| Formula | Symmetry | Method | Result |
|---|---|---|---|
| La2SbTe | R-3m | SG4 | volume 33 Å³/atom |
| TaNb2Cr2Mo | Cmmm | r2SCAN | longest distance from Ta to its first shell of neighbours 3.170 Å |